crystal	symmetry	system	method	remark	result
AuPtTi	P4/nmm	-	PBEsol	-	V/N 15.8 Å3/atom
Li2Ta3N5	C2/m	(110) surface, 7.7 Å film	PET-MAD-S 1.6 (machine-learned potential)	-	surface energy 1.46 J/m^2
NbTiO4	Pmma	-	HSE06	-	density of states within about 0.4 eV of the Fermi energy 0.123 states/eV per atom; spin polarization ratio near the Fermi energy 97.26 %; largest local magnetic moment (spin contribution) 0.337 μB
Ti2Sn3S4Se6	Cm	-	rVV10	-	V/N 24.2 Å3/atom
GeSi8C	Imm2	neutral Si vacancy (site 2 of 8), 50-atom cell	r2SCAN	-	mean outward displacement of first-shell atoms from the defect site -0.342 Å; largest displacement magnitude among host-lattice atoms 0.477 Å
Cd2Cu4SiGeSe4Te4	P1	-	r²SCAN0	doubtful: it includes the strain energy of another functional's geometry	energy of mixing ΔE_mix (reference states: Cu2CdSiSe2Te2 and Cu2CdGeSe2Te2, both in space group C2) 0.486 meV atom⁻¹
Ca4Te3Se	Pm-3m	neutral Te antisite on the Se site, 32 atoms per supercell	evGW@r²SCAN	-	computed largest energy gap near the Fermi level 3.146 eV; computed HOMO-LUMO energy gap ΔE_HL 3.146 eV
AlCu3Ni	R3m	-	MS1	-	density of states within about 0.2 eV of the Fermi energy 0.509 states/eV per atom; largest local magnetic moment (spin contribution) 0.469 μB
LaAuOS	Cmme	neutral Au vacancy, 32-atom cell, from the pure elements	r²SCAN+D4	-	E_form 0.79 eV
In3WTi4	P4/mmm	neutral In antisite on the W site, 32 atoms per supercell	r²SCAN+SOC	-	density of states within about 0.4 eV of the Fermi energy 0.704 states/eV per atom
Sc5Te2	Cmcm	neutral Te self-interstitial, 28-atom simulation cell, Sc-rich chemical potentials	PET-OMat-S (machine-learned potential)	-	E_form 4.73 eV
Al3Ga2CuY3	P-62m	(10-10)-oriented surface, film 6.0 angstroms in thickness	MACE-MPA-0 (machine-learned potential)	-	surface energy 1.24 J/m^2
In3Sc2	P4/m	(100)-oriented surface, film 10.6 angstroms in thickness	HISS	-	work function φ 3.91 eV
W5Nb2	R-3m	-	PBEsol	-	lowest optical phonon frequency at Γ (imaginary shown as negative) 140.3 1/cm
Al3AuSc2	P6_3/mmc	(10-10)-oriented surface, film 9.3 angstroms in thickness	BEEF-vdW	doubtful: it includes the strain energy of another functional's geometry	surface energy 1.38 J/m^2
CsCO3	R-3c	(11-20)-oriented surface, film 8.9 angstroms in thickness	PBEsol	-	surface energy 0.15 J/m^2
NiCsC2N2Br	I4/mmm	neutral vacant N site, vs. pure elements, 28 atoms/cell	r2SCAN	-	E_form 5.08 eV
BaAg2Sb2	P4/nmm	(110) surface, 7.2 Å film	HSE06	-	density of states within about 0.2 eV of the Fermi energy 0.482 states/eV per atom
Sc3HfC2Sb2	P3m1	(11-20) surface, 8.4 Å film	HSE06	-	computed band gap 0.00 eV
Al2Cu8AgPt	P1	Li-on-Ag substitution, 1 out of 4	PBEsol	-	energy of substitution -0.50 eV
Au2SnF8	-	Hg-on-Au substitution in a sheet, 1 out of 6	PBEsol	-	total spin magnetic moment of the cell 1 μB; largest local magnetic moment (spin contribution) 0.295 μB
CdMgSeTe	Cc	-	PET-MAD-S 1.6 (machine-learned potential)	-	heat of formation -0.97 eV atom⁻¹
Ga4Zn3PtCa2	P-4m2	Sr-on-Ca substitution, 1 out of 8	r2SCAN	-	energy of substitution 0.01 eV
TaNb4ZrGe4	P4/m	-	r2SCAN	-	heat of formation -0.54 eV atom⁻¹
MgIn2GeO6	R3	neutral In vacancy (site 2 of 2), 40-atom cell, from the pure elements	HSE06	doubtful: it includes the strain energy of another functional's geometry	E_form 9.30 eV
orthorhombic barium titanate	-	Ru-on-Ti substitution, 1 out of 6	r2SCAN	-	energy of substitution 6.91 eV
Hg2Cd2STe3	R3m	(11-20)-oriented surface, film 11.2 angstroms in thickness	SCAN+rVV10	-	computed band gap 0.73 eV
LiAg3Br4	I-42m	Zn substituting for Li, 1 in 4	PBEsol	-	energy of substitution 2.84 eV
Ba2STe	Pmmn	-	PET-OMAD-S (machine-learned potential)	-	V/N 36.8 Å3/atom
IrLa3O7	Cmcm	-	r2SCAN	-	V/N 14.5 Å3/atom
GeSi15	Pmm2	-	HSE06	-	computed largest energy gap near the Fermi level 1.085 eV; computed HOMO-LUMO energy gap ΔE_HL 1.085 eV
VTi6Sb2	P-62m	neutral Sb antisite on the Ti site (13-fold site), vs. pure elements, 27 atoms/cell	r²SCAN+D3(BJ)	-	E_form 1.75 eV